Computed values

At the HSEsol level, SnPtS₃Te in Cm, No. 8 shows an average DOS within approximately ±0.4 eV of the Fermi level of 0.085 states/eV per atom. According to DFT-HSE06, the point defect Mn_{Mo} in Nb₃Mo₂ in I4/mmm, No. 139 (1 out of 10) has an average DOS within approximately ±0.4 eV of the Fermi level of 0.632 states/eV per atom.